KAu₅Ga₈ [P-3m1]
functional: r2SCAN
bulk elastic modulus: 56 GPa

Sc₂Hf₃GaSb₃ [P6₃/mcm], element: Sb
functional: r2SCAN+rVV10, harmonic
frequency of the lowest-lying optic mode at the Brillouin-zone centre (r²SCAN, imaginary taken as negative): 49 cm⁻¹
ω_max(Γ) (r2SCAN, no LO-TO splitting): 309 cm⁻¹
lowest r2SCAN vibrational frequency among modes that double the unit cell (negative for an imaginary mode): 40 cm⁻¹
most negative vibrational frequency with the r2SCAN meta-GGA (0 if all frequencies are real): 0 cm⁻¹
highest phonon frequency calculated with r2SCAN: 309 cm⁻¹
mean vibrational frequency from the r²SCAN functional: 151 cm⁻¹

Sc₂SbTe [R-3m]
functional: r2SCAN, from the Fermi surface
average unscreened plasma frequency: 3.95 eV

cubic BN
functional: LDA
maximum longitudinal piezoelectric constant e33: 0.83 C m⁻²
piezoelectric charge coefficient d33 along the direction of its maximum: 0.9 pC/N
maximum longitudinal piezoelectric voltage coefficient: 14.4 mV m/N
highest piezoelectric charge constant in shear: 1.5 pC/N
dh: 0.0 pC/N
maximum thickness-extensional electromechanical coupling k_t²: 1.1 %